{"formula": "AlMoW2", "sg": "P42/mmc, No. 131", "case": "substitutional In on the Al site, 1 in 8", "xc": "EV93", "near-Fermi-level density of states (DOS, window half-width ≈ 0.4 eV) [states/eV per atom]": 0.411}
{"formula": "Pt3Ru3MoTa", "sg": "P-6m2, No. 187", "case": "substitutional Fe on the Ru site, 1 in 9", "xc": "DFT (PBEsol)", "near-Fermi-level density of states (DOS, window half-width ≈ 0.4 eV) [states/eV per atom]": 0.658, "spin polarization near the Fermi level [%]": -5.26, "M_tot per cell [μB]": 0.928, "maximum atom-resolved spin moment [μB]": 1.359}
{"formula": "Sn3Ge4Si5", "sg": "Cm, No. 8", "case": "substitutional In on the Sn site (next to 2 Ge, 1 Si and 1 Sn), 1 in 6", "xc": "DFT (PBEsol)", "remark": "doubtful: it relaxed to a cell whose proportions differ from the given one's by over 8%", "near-Fermi-level density of states (DOS, window half-width ≈ 0.4 eV) [states/eV per atom]": 0.115}
{"formula": "AuMgSb", "sg": "I-4m2, No. 119", "case": "substitutional Sn on the Sb site, under -2% of biaxial strain in the (001) plane, 12.5% Sn", "xc": "HSE06 hybrid DFT", "near-Fermi-level density of states (DOS, window half-width ≈ 0.4 eV) [states/eV per atom]": 0.095}
{"formula": "BiTiSe2", "sg": "P-6m2, No. 187", "case": "neutral Bi vacancy defect, 36-atom cell", "xc": "DFT-LDA", "near-Fermi-level density of states (DOS, window half-width ≈ 0.4 eV) [states/eV per atom]": 0.665, "spin polarization near the Fermi level [%]": 5.13, "maximum atom-resolved spin moment [μB]": 0.388}
{"formula": "Cu6Pt", "sg": "R-3m, No. 166", "case": "neutral Pt antisite on the Cu site (site 2 of 3), 28-atom cell", "xc": "DFT (PBEsol)", "near-Fermi-level density of states (DOS, window half-width ≈ 0.4 eV) [states/eV per atom]": 0.325}
{"formula": "Sc2NbSi2", "sg": "P4/mbm", "case": "W substituting for Nb, 1 in 6", "xc": "MS-B86bl", "near-Fermi-level density of states (DOS, window half-width ≈ 0.4 eV) [states/eV per atom]": 0.747}
{"formula": "AlZr5Sb3", "sg": "P63/mcm, No. 193", "xc": "vdW-DF2", "near-Fermi-level density of states (DOS, window half-width ≈ 0.4 eV) [states/eV per atom]": 0.492}
{"formula": "Al9Cu2Pt4", "sg": "P3m1, No. 156", "case": "neutral Pt vacancy defect (site 3 of 4), 45-atom cell", "xc": "HSE12s", "near-Fermi-level density of states (DOS, window half-width ≈ 0.4 eV) [states/eV per atom]": 0.186}
{"formula": "AgNi6S8", "sg": "R-3, No. 148", "case": "substitutional Cl on the S site (next to 1 Ag and 3 Ni), 1 in 16", "xc": "HSE06 hybrid DFT", "near-Fermi-level density of states (DOS, window half-width ≈ 0.4 eV) [states/eV per atom]": 0.346}
{"formula": "NiIrGe2Si2", "sg": "R-3m, No. 166", "case": "neutral Ni vacancy defect, 24-atom cell", "xc": "HISS", "near-Fermi-level density of states (DOS, window half-width ≈ 0.4 eV) [states/eV per atom]": 0.209}
{"formula": "Pt5Rh3", "sg": "C2, No. 5", "case": "neutral Rh vacancy defect (next to 8 Pt and 4 Rh), 32-atom cell", "xc": "HSE06 hybrid DFT", "near-Fermi-level density of states (DOS, window half-width ≈ 0.4 eV) [states/eV per atom]": 1.046}